DFT results

Compound & Symmetry & Case & Theory & Remark & Result \\
\hline
baddeleyite-type hafnium oxide & - & Au at an interstitial site, net spin moment: 1 μB for charge +2, 0 μB for charge +1 & DD-r²SCAN & one charge is never the lowest (negative U); such values missed their lab check & E_em^vert (e⁻ capture, initial q = +2) 2.21 eV; optical ionization energy (vertical) for electron detrapping from charge +1 5.84 eV \\
loss of one Cl atom from adsorbed AlHCl to the Al/Sc-terminated Al3Sc(111) surface, leaving AlH* and Cl* & - & - & rev-vdW-DF2 & this method puts whole depositions too far uphill & ΔE_r (each adsorbed species calculated separately) 0.06 eV \\
β-gallium oxide & C2/m & complex of substitutional Sn on the Ga site and a native O interstitial, lowest-energy configuration for each charge state & DD-r²SCAN & not checked against measurements & lowest eigenvalue of the elastic dipole tensor in charge state -1, with the Fermi level at the VBM (positive for lattice expansion) 3.6 eV; intermediate principal component of the defect elastic dipole in charge state -1, Fermi energy at the valence-band maximum, positive for a defect that expands the host 21.5 eV; largest elastic dipole eigenvalue at charge -1, Fermi energy at the valence-band maximum (positive if the lattice expands) 24.0 eV \\
diamond cubic silicon & Fd-3m & Sc at an interstitial site, net spin moment: 1 μB for charge +2, 2 μB for charge +1 & r2SCAN & the spin is unsure; such values missed their lab check & full width at half maximum of the emission band at 0 K for electron capture at charge +2 0.08 eV; spectral width of the emission at T = 0 K (h⁺ capture, initial q = +1) 0.09 eV \\